At the rev-vdW-DF2 level, the band of the Si-O stretch of O bonded to B and Si (mixed with the bend of OH bonded to Si; bend of OH bonded to B; the higher in wavenumber of 2 such; one mode per cell) at the reacting site after the step B-O-H* + Hf(NMe2)4 → B-O-Hf(NMe2)3* + HNMe2 (earlier: BCl3 binds at O-H and loses Cl as HCl, then H2O replaces the grafted group's Cl with OH, releasing HCl (twice)) on Q³ α-cristobalite SiO$_{2}$(101) surface (4.9 SiOH nm⁻²) (1.6 nm² per periodic cell) (remark: the product may have lower forms) shows a mean bond length ⟨r⟩ of the stretching bonds of 1.628 Å.